{"compound": "RuCu2Al3", "space_group": "Fmm2", "method": "MACE-MPA-0 (machine-learned potential)", "V/N [Å³/atom]": 14}